Simulation summary

Crystal; Space group; Method; Remark; Relative energy E_rel (reference: Cmce structure) [meV per atom]
SnO; Pmn21; LDA; doubtful: it includes the strain energy of another functional's geometry; -30.71
cobalt disilicide (CoSi2); P6/mmm; LDA; doubtful: it includes the strain energy of another functional's geometry; 836.6